Ge vacancy near the SiO<sub>2</sub>/relaxed Si<sub>0.25</sub>Ge<sub>0.75</sub>(001) interface, 2.1 Å from interface 2 on the Si<sub>0.25</sub>Ge<sub>0.75</sub> side, at a site with 2 Ge and 2 Si nearest neighbours / HSE06 hybrid DFT (remark: one site in one model; this method missed its lab check) / isotropic Ge-73 hyperfine coupling constant of the atom with the largest spin density, charge state +1: -103.8 MHz
interstitial H near the interface of SiO2 on Ge(001), 1.0 Å into the amorphous SiO2 from interface 2, bonded to 1 O at charge +1, bonded to 1 Ge at charge -1 / HSE06 hybrid DFT (remark: one site in one model; the H stays a proton, with its electrons on the stack's own atoms; this method missed its lab check) / isotropic Ge-73 hyperfine coupling constant of the atom with the largest spin density, charge state 0: -357.1 MHz